formula  symmetry  system  method  remark  result
MgCd6Te7  R3m, no. 160  vanadium at the Cd position (site 1 of 6), 1-in-18 replacement  r²SCAN  -  net μ_spin per cell 3 μB; maximum atom-resolved spin moment 2.675 μB
Ta3Ni2  I4/mmm, no. 139  neutral Ta vacancy (14-fold site), supercell of 25 atoms, under tantalum-rich conditions  HSE06  doubtful: it includes the strain energy of another functional's geometry  defect formation energy 3.57 eV